compound  symmetry  method  result
orthorhombic In2GaAl2Sb5  Imm2, No. 44  PET-OMat-S (machine-learned potential)  Debye temperature from elastic constants 224.1 K
trigonal TiZrV2N4  P3m1, No. 156  TPSS  calculated energy band gap 0.00 eV